DFT results

B–N bond scission of BN* to B* + N* over the Ni/Si termination of NiSi(111) by rev-vdW-DF2 (remark: the barrier may be far too high, as the path may not begin at the reactant's lowest pose) → B-N bond length in the transition state (breaking bond) 2.25 Å, imaginary frequency of the transition state (magnitude, rigid slab) 82 cm-1, net Bader charge on the adsorbate in the activated complex -2.59 e, ZPVE correction to the forward barrier height -0.07 eV